Computed values

compound, symmetry, method, result
tetragonal LaIr2SnP, P4/nmm, r²SCAN, density of states at the Fermi energy 0.34 per eV per atom
orthorhombic BaMg2S3, Immm, r²SCAN, linear pressure coefficient of E_g -38.1 meV/GPa; calculated ∂E_g/∂(ln V) 2.21 eV; calculated V(∂E_g^dir/∂V) 1.89 eV; bulk modulus B 58.0 GPa